Calculated properties

AgBrCl in P2$_1$/m, under uniaxial strain of +2% in the [010] direction / vdW-DF3-opt2 / density of states within about 0.2 eV of the Fermi level 0.714 states/eV per atom
MoC in Cmcm / r2SCAN-L / volume 11.3 Å³ per atom
ZrRb$_2$F$_6$ in Fm$\bar{3}$m / DFT-PBEsol / lowest optical phonon at the zone centre (negative if imaginary) -60.72 cm⁻¹ / mean electronic relative permittivity 2.087 / long-wavelength refractive index (mean over directions) 1.445 / birefringence (extraordinary less ordinary index) 0.000
ordered AlAs$_{0.2}$Sb$_{0.8}$ in Cm / DFT-r2SCAN / mean distance from the Al site to its 4 nearest neighbours 2.633 Å